First-principles data

At the r2SCAN level, tetragonal As1 P1 Y2 (P4/mmm) shows a shear modulus of 60.7 GPa, a Young modulus of 147 GPa, a Poisson's ratio of 0.21, a density of 4.94 g/cm^3, a bulk modulus under hydrostatic loading of 85.5 GPa and a universal anisotropy index A^U of 0.38.
According to r2SCAN, hexagonal Al1 Cu1 La1 (P-62m) has a minimum Cu–Al interatomic distance of 2.64 Å and a minimum La–Cu interatomic distance of 3.02 Å.
According to r2SCAN, Zr2FeP (P21/m) has a N(E_F) of 0.52 per eV per atom.
According to r2SCAN, tetragonal Mo2 Nb1 W1 (P4/mmm) has an unscreened Drude plasma energy of 7.68 eV, a lowest plasmon energy of 10.95 eV, a negative of the ratio of the real to the imaginary part of the permittivity at 633 nm of 0.12, a solar absorptivity of the opaque material of 35 %, a luminous transmittance of a 10 nm thick film of 18 % and a hyperbolic bandwidth of 0.00 eV.
At the r2SCAN level, KZn2(BO3)Br2 (R32) shows a bulk modulus of 35 GPa.
At the HSE06 level, CsHg2InBr4 (P1) shows a calculated E_g (direct) of 3.05 eV, a calculated band gap in the presence of spin-orbit coupling of 2.89 eV and a calculated spin-orbit-corrected direct band-gap energy of 3.03 eV.
According to r2SCAN+U, monoclinic Co1 Li4 O6 Sn1 (C2) has a valence-band separation E_v1 − E_v2 within the VBM spin channel of 0.04 eV.
According to r2SCAN+rVV10, monoclinic Cs2 Np2 Se6 V1 (C2/m) has a number of 5p electrons per cesium atom in filled states of 6.0, a DOS-weighted average of E − E_VBM over occupied Cs 5p states of -9.11 eV, a number of 6d electrons per neptunium atom in filled states of 2.2, a number of 5f electrons per neptunium atom in filled states of 4.0, a DOS-weighted average of E − E_VBM over occupied Np 5f states of -1.17 eV and a number of 3d electrons per vanadium atom in filled states of 3.7.
At the r2SCAN+rVV10 level, tetragonal Al1 Au1 Mg2 Se4 (I-42m) shows an electron effective mass of 0.18 m_e.
At the r2SCAN+rVV10 level, Rh4InBi12 (Im-3) shows a number of 4d electrons per rhodium atom in filled states of 8.4, an occupied Rh 4d band centre relative to E_F of -2.76 eV, a number of 5s electrons per indium atom in filled states of 1.7, an occupied In 5s band centre relative to E_F of -4.55 eV, a number of 5p electrons per indium atom in filled states of 1.3 and a number of 6s electrons per bismuth atom in filled states of 1.8.
At the r2SCAN level, rhombohedral Be3 Nb1 (R-3m) shows a mean Nb Bader volume of 16.0 Å³ and a mean Be Bader volume of 8.7 Å³.
According to r2SCAN+rVV10, MnTa2Se6 (C2/m) has a Ta quadrupolar coupling magnitude of 910 MHz and a position of the highest-frequency peak in the tantalum NQR spectrum of 176 MHz.
According to r2SCAN, trigonal Ag1 As2 Pu1 Zn1 (P3m1) has a magnetic moment per atom of 1.00 μB/atom.
At the r2SCAN level, Hf3Ni4Ge4 (Immm) shows an ε_2^inter(0.5 eV) of 43, an ε_2^inter(0.75 eV) of 32, an ε_2^inter(1 eV) of 28, an ε_2^inter(1.25 eV) of 29, an ε_2^inter(1.5 eV) of 26 and an ε_2^inter(2 eV) of 20.
According to r2SCAN, SrCa2Al2Ge2 (Immm) has a real part of the relative permittivity at 633 nm of 10 and an imaginary part of the relative permittivity at 633 nm of 15.
According to r2SCAN, Ca2Cu3Ga (P63/mmc) has a lightness (L*) of 83, a CIE a* of -5, a CIELAB b* of 7 and a chroma (C*_ab) of 9.
According to r2SCAN, ScZrCS (P-6m2) has a reflectance dip wavelength of 700 nm and a reflectance at the dip of 36 %.
According to r2SCAN, orthorhombic Ca1 Ru1 Zn3 (Cmcm) has a hyperbolic bandwidth of 0.00 eV and a mean interband ε″ (800–2500 nm) of 39.
At the r2SCAN+rVV10 shifted to the HSE06 gap level, triclinic C15H26Br2N2Zn (P1) shows a zero-frequency electronic refractive index of 1.67, an ε_inf of 2.79, a refractive index n (λ = 589 nm) of 1.69, an optical anisotropy Δn in the long-wavelength limit of 0.033, a Δn at 589 nm of 0.036 and a ν_d of 54.
According to r2SCAN, tetragonal Ag2 Pt1 Zn5 (I4/mmm) has a real part of the relative permittivity at 633 nm of -12 and an imaginary part of the relative permittivity at 633 nm of 12.
At the r2SCAN+U+rVV10 level, trigonal Cl6 Hg1 Sb1 V1 (P312) shows a number of 5d electrons per mercury atom in filled states of 10, a DOS-weighted average of E − E_VBM over occupied Hg 5d states of -3.80 eV, a number of 3d electrons per vanadium atom in filled states of 3.4, a DOS-weighted average of E − E_VBM over occupied V 3d states of -2.48 eV, a number of 5s electrons per antimony atom in filled states of 2.0 and a DOS-weighted average of E − E_VBM over occupied Sb 5s states of -7.75 eV.
At the r2SCAN level, cubic Au3 La1 (Fm-3m) shows a calculated energy band gap of 0.00 eV.
According to r2SCAN, monoclinic Ac2 Hg1 O8 Pu1 (P2/m) has an electron effective mass of 24.00 m_e.
According to r2SCAN, trigonal Al1 O6 Pt1 Rh1 (P-31c) has an average net Bader charge per Pt atom of 1.74 e, an average net Bader charge per Al atom of 2.59 e, an average net Bader charge per Rh atom of 1.76 e and an average net Bader charge per O atom of -1.02 e.